First-principles data

r²SCAN run on amorphous In-Ga-Zn oxide (In:Ga:Zn = 4:1:1), O atom (bonded to 3 In and 1 Zn; 3.57 Å from the defect) at an O vacancy (charge 0; the missing O was bonded to 2 In and 1 Ga; nearest metals Ga at 1.6 Å, In at 1.8 Å, In at 2.5 Å, In at 3.3 Å and In at 3.5 Å) (remark: not checked against measurements; a learned potential made the glass; with the core hole its sign may differ) finished: O 1s BE shift (initial state only) vs. mean O BE of the defect-free film = 0.08 eV, O 1s binding energy shift in the initial-state approximation, relative to the same atom without the defect = -0.07 eV
r2SCAN-D4/SMD//B3LYP-D4 run on NH₄⁺-assisted cleavage by F⁻ of the Si–N bond in a Si(CH₃)₃-NHSiH₃ cluster representing SiCN in water, 3 extra explicit H2O, [preassociated etchant] = 1 M, associative mechanism (remark: this method missed its lab check) finished: ΔG of the reactant complex vs. separated reactants (25 °C) = 23.0 kJ/mol, ΔG‡(TS1) vs. separated reactants (Si–F formation, 25 °C) = 74.5 kJ/mol, ΔG(INT) vs. separated reactants (adduct, 25 °C) = 50.2 kJ/mol, product-complex free energy at 25 °C, referenced to the free reactants = 3.1 kJ/mol
B2GP-PLYP-D3(BJ)//ωB97X-D3(BJ) run on gas-phase ion-pair formation e⁻ + HfF2(NMe2) → HfF2⁻ + NMe2⁺ (rearranged) + e⁻ (remark: not checked against measurements) finished: 0 K thermochemical limit for the reaction = 8.92 eV
r²SCAN run on rhodium silicide (RhSi) (#62), aluminum diffusion via vacancies, at a Si lattice site with a paired Si vacancy, cell axes ordered b < a < c finished: net Bader charge of the Al atom in the transition state = 2.06 e, magnetic moment of Al at the transition state = 0 μB, relaxation volume at the saddle point = 0.0 Å3, shortest Al-Rh interatomic distance at the saddle point = 2.40 angstrom, shortest Al-Si interatomic distance at the saddle point = 2.40 angstrom
LC-ωPBE-D3(BJ)/SMD//B3LYP-D4 run on process HOCl + GeH₂(OH)(SiH₃) → HCl + GeH₂(OH)(OSiH₃) in the aqueous phase, pure water as a continuum only, non-dissociated solutes at 1 mol/L (remark: checked against only a few measurements) finished: ΔG_rxn at 25 °C = -363.7 kJ/mol
PBEsol run on amorphous HfO2 with 6.7 OH per nm², band of the Hf-O stretch of OH bonded to two Hf (mixed with the Hf-Cl stretch of Cl bonded to Hf; the lower in wavenumber of 2 such; one mode per cell) at the reacting site after the step O-HfCl3* + H2O → O-HfCl2(OH)* + HCl (earlier: HfCl4 binds at O-H and loses Cl as HCl), 1.2 nm² cell (remark: not checked against measurements; one small patch, and a learned potential made the glass; the product may have lower forms; less sure, as it couples to atoms that were held) finished: IR intensity per cell from the dynamic dipole normal to the surface = 2.8 km/mol
HSE06 run on tetragonal BaTiO3 (P4mm), interstitial Ni (remark: the perfect host is probably unstable at 0 K; a lower state may be missing; this method missed its lab check on levels) finished: no-phonon line energy for electron trapping by the defect in charge state +3 = 2.70 eV, reorganization energy for electron capture by the q = +3 defect = 0.91 eV, average vibrational quantum for electron capture by a centre of charge +3 = 73 meV, S (Huang–Rhys, lower bound) for e⁻ capture at q = +3 = 12.5, classical barrier for nonradiative electron capture in the +3 charge state = 0.88 eV, emission peak energy for radiative electron capture in charge state +3 = 1.79 eV
LAK on r2SCAN geometries run on amorphous multicomponent oxide with In, Ga and Zn cations in a mole ratio of 2:1:1, H atom (neighbours In at 1.73 Å (which has 4 O); nearest O at 2.47 and 2.52 Å) at an O vacancy with one H 2.9 Å away (charge -1; as H on metal; the missing O was bonded to 2 In, 1 Ga and 1 Zn; the metals nearest to the vacant site are Ga at 1.6 Å, In at 1.9 Å, Zn at 2.3 Å, In at 2.3 Å and Zn at 3.0 Å) (remark: such values missed their lab check, which had only other elements; a learned potential made the glass; it may ionize in a larger cell; metals trap two of the electrons, and in HSE06 such forms are almost never as stable as charge +1) finished: ²H quadrupole coupling C_Q (eQV_zz/h) = 0.063 MHz, electric field gradient asymmetry parameter = 0.09
rev-vdW-DF2//r2SCAN+rVV10 run on Al(111) clean surface, reaction CoCp2 → Co(C5H5)* + C5H5* (dissociative adsorption), periodic surface cell, 1.10 nm² (remark: r2SCAN+rVV10 missed its lab check on barriers; a higher saddle may lie on the way; the saddle covers only a later part of the step) finished: E_a (relative to the adsorbed state) = 0.90 eV, E_TS relative to separated reactants = 0.08 eV
HISS run on zinc-blende GaAs (F-43m), S on As's site next to a vacancy of As, net spin 1 μB at charge +1 and 0 μB at charge 0 (remark: one charge is never the lowest (negative U); one vibration describes it poorly; such values missed their lab check) finished: ħΩ (charge +1, +1/0 configuration coordinate) = 9 meV, Huang–Rhys factor for lattice relaxation after the charge-state change +1 → 0, evaluated in charge state 0 = 39, ħΩ (charge 0, +1/0 configuration coordinate) = 11 meV, emission FWHM at 0 K for electron capture in charge state +1 = 0.08 eV
HSE06 run on monoclinic gallium oxide, magnesium-chlorine pair (Mg(Ga)–Cl(O)), charge +1, spin 1/2, on the O site with 3 Ga at a mean 1.91 Å and the Ga site with 6 O at a mean 2.00 Å, about C1 symmetry, nucleus: Mg with 5 O at 1.95 to 2.17 Å and 1 Cl at 2.40 Å, part of the defect, 2.17 Å from the atom with the most spin finished: net spin within the atom's Voronoi cell = -0.004 electrons, site-projected net spin of s character (PAW sphere) = -0.001 electrons, PAW-sphere p spin population of the atom = -0.001 electrons
r2SCAN+rVV10//rev-vdW-DF2 run on HF adsorbed on Ru(0001) with an O precoverage of 13.8 nm⁻², cell cross-section 1.02 nm^2 (remark: the same calculation in rev-vdW-DF2 missed its lab check on clean surfaces) finished: energy of adsorption (negative = exothermic) = -0.27 eV, shift in adsorption energy vs. the clean surface (positive if weaker) = 0.06 eV
HSE06 run on α-Al2O3 (R-3c), C on O's site next to Ga on Al's site, in its lowest form at each charge (remark: the supercell may bias an open shell's anisotropy; not checked against measurements) finished: P_min (q = 0), lowest principal value of the elastic dipole tensor P_ij (P > 0 for expansion) = 9.9 eV, intermediate eigenvalue of the elastic dipole tensor in charge state 0 (positive for lattice expansion) = 10.0 eV, maximum eigenvalue of the elastic dipole tensor P_ij for q = 0 (positive = expansive) = 19.5 eV
ωB97X-D3(BJ) run on pre-reaction complex of the gas-phase protolysis Rh(OH)Cl₂ + H₂O → Rh(OH)₂Cl + HCl, singlet spin state finished: distance between the H and Cl atoms that become bonded in the reaction = 2.60 angstrom, Mayer bond order of the H–Cl bond formed in the reaction = 0.04
transition-state theory with Eckart tunneling on r2SCAN-D4//ωB97X-D3(BJ) run on the gas-phase ligand exchange Mo((CH3)3CN)2Cl2 + SiH3N(CH3)2 → Mo((CH3)3CN)2(N(CH3)2)Cl + SiH3Cl (remark: not checked against measurements) finished: log10 k_HPL at 100 °C (k in cm³/molecule/s) = -18.6, log10 k_HPL at 200 °C (k in cm³/molecule/s) = -18.1, log10 k_HPL at 300 °C (k in cm³/molecule/s) = -17.8, log10 k_HPL at 400 °C (k in cm³/molecule/s) = -17.5
rev-vdW-DF2 run on CH₃I adspecies on the Al termination of NiAl(100) (remark: this method missed its lab check on binding energies) finished: adsorption Gibbs free energy ΔG_ads(T, p) at T = 200 °C and p = 10 Pa, harmonic approximation = 0.35 eV, adsorption Gibbs free energy ΔG_ads(T, p) at T = 300 °C and p = 10 Pa, harmonic approximation = 0.57 eV, adsorption Gibbs free energy ΔG_ads(T, p) at T = 400 °C and p = 10 Pa, harmonic approximation = 0.78 eV